DFT results

At the PW6B95-D3(BJ)//ωB97X-D3(BJ) level, the ligand-exchange pathway from MoI4 + SiH2Cl2 to MoClI3 + SiH2ClI in the gas phase (remark: not checked against measurements) shows a heat of reaction ΔH at 298 K of 27.5 kJ/mol.

According to r2SCAN+rVV10, a lone CH4 molecule on substrate-free graphene with a C6 ring vacancy whose 6 perimeter carbon sites are occupied by oxygen (at the penetration transition state) has a highest harmonic vibrational frequency of the guest (sheet fixed) of 3271 cm-1, a harmonic vib. freq. of the guest (2nd highest, frozen host) of 3250 cm-1, a harmonic frequency of the adsorbate's 3rd highest mode (substrate held fixed) of 3249 cm-1, a 4th highest harmonic vibrational frequency of the guest with the sheet fixed of 3133 cm-1, a 5th highest harmonic vibrational frequency of the guest with the sheet fixed of 1577 cm-1 and a 6th highest harmonic vibrational frequency of the guest with the sheet fixed of 1553 cm-1.

At the transition-state theory on ωB97M-V level, the gas-phase reaction AlH2(vinyl) → AlH + C2H4 (remark: not checked against measurements) shows a log10(k∞/s⁻¹) at 200 °C of -17.9, a log10(k∞/s⁻¹) at 300 °C of -12.5 and a log10(k∞/s⁻¹) at 400 °C of -8.6.

According to r2SCAN ΔSCF on r2SCAN+rVV10 geometries, a B atom (bonded to 3 H, and to 3 Ru of the surface) of intact adsorbed BH3 on (2×2)-O_hcp/Ru(0001) at θ_O = 0.25 (adsorbed at a surface density of 0.99 × 10¹⁴ per cm²) (remark: its lab check passed, but had no case like this; at best metastable, as a reacted form is lower) has a B 1s binding energy (referenced to the Fermi level, calibrated to one measured line) of 188.30 eV.